First-principles data

According to PBEsol, a neutral vacant Pt site (Vac_Pt) in K2PtCl4 (potassium tetrachloroplatinate) (P4/mmm) (supercell of 28 atoms) has a net spin magnetization integrated over the cell of 2.001 Bohr magnetons and a maximum spin magnetic moment on a single atom of 0.365 Bohr magnetons. According to PBE+U, the (010) surface of ScCu3In2O6 (C2/m) (14.8 Å film) (remark: doubtful: it includes the strain energy of another functional's geometry) has a surface energy γ of 0.98 J m⁻². At the HSE06 level, Cd substituting for Ga in ScGaAl2N4 (Pm) (1 in 4) shows a calculated widest band gap in the vicinity of the Fermi level of 3.414 eV, a calculated gap between the highest occupied and lowest unoccupied levels of 0.188 eV, a net spin magnetization integrated over the cell of 1 Bohr magnetons and a maximum spin magnetic moment on a single atom of 0.218 Bohr magnetons. At the EAM (force field) level, the (010) surface plane of CuAgCo (P2_1/m) (thickness t = 5.4 Å) shows a surface energy γ of 1.44 J m⁻².